Computed values

CuZrF6 (P-1) by PBEsol+DMFT → largest lasting moment of a d shell in the paramagnet 0.960 μB, largest instantaneous moment of a d shell 0.982 μB
ScPdSn2 (P4/nmm) by PBEsol+DMFT → largest lasting moment of a d shell in the paramagnet 0.017 μB, largest instantaneous moment of a d shell 0.700 μB, mass enhancement of the quasiparticles 1.006
Ru4CoAu4 (I4/mmm), -3.6% (100) biaxial strain by PBEsol+DMFT → largest lasting moment of a d shell in the paramagnet 1.449 μB, largest instantaneous moment of a d shell 1.815 μB, mass enhancement of the quasiparticles 1.986
LuCu2O4 (I41/a) by PBEsol+DMFT → largest lasting moment of a d shell in the paramagnet 0.329 μB, largest instantaneous moment of a d shell 0.862 μB, mass enhancement of the quasiparticles 2.079
HfMn2As2 (I4/mmm), +1% (110) biaxial strain by PBEsol+DMFT → largest lasting moment of a d shell in the paramagnet 0.493 μB, largest instantaneous moment of a d shell 1.953 μB, mass enhancement of the quasiparticles 1.517
TiTa5NiPt (Pmm2) by PBEsol+DMFT → largest lasting moment of a d shell in the paramagnet 0.078 μB, largest instantaneous moment of a d shell 1.596 μB, mass enhancement of the quasiparticles 1.101
CoPtAl2 (P21), +1.5% strain along the [100] axis, no transverse cell relaxation by PBEsol+DMFT → largest lasting moment of a d shell in the paramagnet 0.439 μB, largest instantaneous moment of a d shell 1.394 μB, mass enhancement of the quasiparticles 1.587
Co2Fe5Pd (Imm2) by PBEsol+DMFT → largest lasting moment of a d shell in the paramagnet 1.978 μB, largest instantaneous moment of a d shell 2.490 μB, mass enhancement of the quasiparticles 3.272
Mn6FeInO2 (Fm-3m), -3.6% biaxial strain in the (001) plane by PBEsol+DMFT → largest lasting moment of a d shell in the paramagnet 3.645 μB, largest instantaneous moment of a d shell 3.780 μB
V5Ge3 (P63/mcm), +3% (0001) biaxial strain by PBEsol+DMFT → largest lasting moment of a d shell in the paramagnet 0.784 μB, largest instantaneous moment of a d shell 2.107 μB, mass enhancement of the quasiparticles 1.709
Co2Pt7 (P-31m) by PBEsol+DMFT → largest lasting moment of a d shell in the paramagnet 1.607 μB, largest instantaneous moment of a d shell 1.899 μB
TiCo4Si3 (I4/mmm), at 9 GPa by PBEsol+DMFT → largest lasting moment of a d shell in the paramagnet 0.230 μB, largest instantaneous moment of a d shell 1.587 μB, mass enhancement of the quasiparticles 1.408